Computed values

## Y2PSe in R-3m
DFT (r2SCAN) results
ħω_p (intraband, unscreened): 4.58 eV
lowest of the three principal unscreened plasma energies: 3.84 eV
lowest plasmon energy: 1.80 eV
width of the transparency window above the plasmon: 0.45 eV
solar absorptance of an opaque sample: 56 %
visible transmittance T_vis at a film thickness of 10 nm: 79 %

## KRh₂SbAs in I4mm, tetragonal
DFT (r2SCAN) results
ħω_p (intraband, unscreened): 3.20 eV
lowest of the three principal unscreened plasma energies: 1.39 eV
lowest plasmon energy: 12.20 eV
solar absorptance of an opaque sample: 58 %
visible transmittance T_vis at a film thickness of 10 nm: 27 %
bandwidth of hyperbolic dispersion: 0.00 eV

## Sc₃Rh₃Ge₂As in P6̄2m, hexagonal
DFT (r2SCAN) results
ħω_p (intraband, unscreened): 3.64 eV
lowest of the three principal unscreened plasma energies: 1.71 eV
lowest plasmon energy: 17.55 eV
solar absorptance of an opaque sample: 48 %
visible transmittance T_vis at a film thickness of 10 nm: 29 %
bandwidth of hyperbolic dispersion: 0.00 eV

## Sc₃AgN in P4/mbm, tetragonal
DFT (r2SCAN) results
ħω_p (intraband, unscreened): 1.72 eV
lowest of the three principal unscreened plasma energies: 1.62 eV
lowest plasmon energy: 12.17 eV
solar absorptance of an opaque sample: 55 %
visible transmittance T_vis at a film thickness of 10 nm: 32 %
bandwidth of hyperbolic dispersion: 0.00 eV

## Ca₃Cu₂Sn₄ in C2/m, monoclinic
DFT (r2SCAN) results
ħω_p (intraband, unscreened): 3.75 eV
lowest of the three principal unscreened plasma energies: 2.39 eV
lowest plasmon energy: 12.67 eV
solar absorptance of an opaque sample: 50 %
visible transmittance T_vis at a film thickness of 10 nm: 26 %
bandwidth of hyperbolic dispersion: 0.00 eV

## MgIr₂Sn in Fm3̄m, cubic
DFT (r2SCAN) results
ħω_p (intraband, unscreened): 4.34 eV
lowest plasmon energy: 17.99 eV
solar absorptance of an opaque sample: 47 %
visible transmittance T_vis at a film thickness of 10 nm: 27 %
average interband ε₂ between 800 and 2500 nm: 28

## Ag4SbTe4 in C2/m
r2SCAN+rVV10 results
ħω_p (intraband, unscreened): 2.65 eV
lowest of the three principal unscreened plasma energies: 1.20 eV
lowest plasmon energy: 14.25 eV
solar absorptance of an opaque sample: 51 %
visible transmittance T_vis at a film thickness of 10 nm: 20 %
bandwidth of hyperbolic dispersion: 0.37 eV

## Ag₅PSe₆ in C2/m, monoclinic
DFT (r2SCAN) results
ħω_p (intraband, unscreened): 2.71 eV
lowest of the three principal unscreened plasma energies: 2.37 eV
lowest plasmon energy: 16.18 eV
solar absorptance of an opaque sample: 48 %
visible transmittance T_vis at a film thickness of 10 nm: 51 %
bandwidth of hyperbolic dispersion: 0.00 eV

## V₃C₂P in P6₃/mmc, hexagonal
DFT (r2SCAN) results
ħω_p (intraband, unscreened): 4.43 eV
lowest of the three principal unscreened plasma energies: 4.33 eV
lowest plasmon energy: 23.69 eV
LSPR quality factor −ε′/ε″ (λ = 633 nm): 0.26
solar absorptance of an opaque sample: 42 %
visible transmittance T_vis at a film thickness of 10 nm: 27 %

## ScRhZn in Cmcm
DFT (r2SCAN) results
ħω_p (intraband, unscreened): 4.70 eV
lowest of the three principal unscreened plasma energies: 3.86 eV
lowest plasmon energy: 13.08 eV
LSPR quality factor −ε′/ε″ (λ = 633 nm): 0.05
solar absorptance of an opaque sample: 41 %
visible transmittance T_vis at a film thickness of 10 nm: 31 %

## Hf₃SnB in Cmcm, orthorhombic
DFT (r2SCAN) results
ħω_p (intraband, unscreened): 4.16 eV
lowest of the three principal unscreened plasma energies: 2.90 eV
lowest plasmon energy: 17.82 eV
solar absorptance of an opaque sample: 49 %
visible transmittance T_vis at a film thickness of 10 nm: 27 %
bandwidth of hyperbolic dispersion: 0.00 eV

## BaAu₄In₆ in P6̄m2, hexagonal
DFT (r2SCAN) results
ħω_p (intraband, unscreened): 4.70 eV
lowest of the three principal unscreened plasma energies: 4.13 eV
lowest plasmon energy: 10.47 eV
LSPR quality factor −ε′/ε″ (λ = 633 nm): 0.87
solar absorptance of an opaque sample: 25 %
visible transmittance T_vis at a film thickness of 10 nm: 22 %